Mg₄ZnCdS₆ (space group C2, monoclinic) by PBEsol → energy at which optical absorption first reaches 10 per micrometre 3.435 eV, reflectance at 589 nm 23.96 %, refractive index at 589 nm 2.918, k at 589 nm 0.023, refractive index at 193 nm 2.168, k at 193 nm 1.959
CrAs₂Se₆ (space group R3, rhombohedral), +1.6% biaxial strain parallel to (0001) by r²SCAN+rVV10 → V/N 26.2 Å³ per atom
Y₂AlSi (space group Amm2, orthorhombic) by PBEsol → electronic density of states near the Fermi level (within about 0.2 eV) 0.690 states/eV per atom, average electron speed at the Fermi level 3.069 10⁵ m/s, G_VRH 54.51 GPa, VRH-averaged elastic modulus E 133.5 GPa, Voigt-Reuss-Hill Poisson ratio ν_VRH 0.224, aggregate compressional wave velocity VP 6.008 km s⁻¹
MgIn2SeSTe2 (space group Cm) by PBE0+SOC → calculated energy gap 1.90 eV